Simulation summary

Mg3Sb2O8 in R-3m by PET-OMAD-S+D3(BJ) (machine-learned potential) => B$_{0}$ 127 GPa
tetragonal BaMgInSn$_{2}$ in I$\bar{4}$m2 by SevenNet-0 (machine-learned potential) => B$_{0}$ 33 GPa
monoclinic Sn$_{5}$Se$_{7}$ in C2/m by PBEsol => B$_{0}$ 39 GPa
SrPt3In2 in P6/mmm by PBEsol => B$_{0}$ 123 GPa
tetragonal CuAgHgGeS$_{4}$ in I$\bar{4}$ by LDA => B$_{0}$ 79 GPa
RbNaAg4Au2S4 in C2/m by BLYP => B$_{0}$ 16 GPa
tetragonal CdZnSi$_{2}$Sb$_{4}$ in I$\bar{4}$ by PBEsol => B$_{0}$ 54 GPa
Hg5SeTe4 in I-4 by PBEsol => B$_{0}$ 44 GPa